Mg$_2$BaSe$_2$S [Imm2] by optB86b-vdW (remark: doubtful: it includes the strain energy of another functional's geometry) -> energy of mixing from BaMg2S3 and BaMg2Se3 in the Immm structure 1.201 meV/atom